Crystal & Space group & System & Functional & Remark & Electron effective mass m* [mₑ] \\
\hline
ordered In$_{0.5}$Ga$_{0.5}$B$_{2}$N$_{3}$ & Cm & - & PBEsol & - & 0.41 \\
PtF2Br2 & Cmmm & - & TASK & - & 0.77 \\
ordered Sc$_{0.5}$Al$_{0.5}$N & R3m & pressurized to 4 GPa & LDA & doubtful & 1.58 \\
ordered Mg$_{0.5}$Zn$_{0.5}$SiSb$_{2}$ & I$\bar{4}$ & - & PBEsol & doubtful & 0.15 \\
ScAlO3 & Pm-3m & - & r²SCAN & - & 0.65 \\
ordered Cd$_{0.5}$Hg$_{0.5}$S$_{0.75}$Se$_{0.25}$ & Amm2 & - & HSE06 & - & 0.10 \\
CaZnO$_{2}$ & P$\bar{4}$m2 & - & LDA & - & 0.28 \\
Na2La4Ta2S11O & P1 & - & r²SCAN & - & 0.96 \\
ordered In$_{0.5}$Al$_{0.25}$Ga$_{0.25}$As$_{0.5}$Sb$_{0.5}$ & Pm & - & HSE06 & - & 0.05 \\
ilmenite-type CaPbO$_{3}$ & - & - & PBEsol & - & 0.35 \\
GaB$_{3}$N$_{2}$As$_{2}$ & Imm2 & - & r2SCAN+D3(BJ) & - & 0.60 \\
Mg2CdZn2Se5 & R3m & - & r²SCAN & - & 0.15 \\
SrAlSiP$_{3}$ & P2$_{1}$ & - & vdW-DF3-opt1 & - & 0.67 \\
Mg$_{3}$PbSe$_{4}$ & I$\bar{4}$2m & - & PBEsol & doubtful & 0.48 \\
Sr2ZnTe2F2 & P-4m2 & - & PBEsol & - & 0.23 \\
SrBi$_{2}$Al$_{2}$O$_{7}$ & R32 & - & PBEsol & - & 0.87 \\